## Al₂Ga₂Rh₃RuTa₄ (space group Imm2)
r2SCAN results
formation energy: -0.6 eV per atom

## Sn₆Co₄Y (space group I4̄2m)
LDA results
remark: doubtful: it includes the strain energy of another functional's geometry
formation energy: -0.4 eV per atom

## Pt₂MgSi₂ (space group C2/m)
r2SCAN+SOC results
remark: doubtful: it includes the strain energy of another functional's geometry
formation energy: -0.7 eV per atom

## Cd₅MgS₂Se₄ (space group Cm)
PET-OMAD-S (machine-learned potential) results
formation energy: -0.7 eV per atom

## SnGeSSe (space group P2₁/m), two-dimensional structure, thickness 1 layer
LDA results
formation energy: -0.3 eV per atom

## Al₂Sc₃Lu₃N (space group Fmm2)
r2SCAN results
formation energy: -0.7 eV per atom

## CdZn₂Be₂SSe₄ (space group Imm2)
PBEsol results
formation energy: -0.7 eV per atom

## Cu3Au2Sn (space group C2)
LDA results
formation energy: 0.0 eV per atom

## Fe₂RuZr₃ (space group P4/mmm)
PET-OMat-S (machine-learned potential) results
formation energy: -0.4 eV per atom

## Zr4Sn (space group Imma)
PBEsol results
formation energy: -0.3 eV per atom

## Mg₄CaSrO₆ (space group C2)
SevenNet-l3i5+D3(BJ) (machine-learned potential) results
formation energy: -2.7 eV per atom

## L-Mg₂NF
r2SCAN results
formation energy: -2.1 eV per atom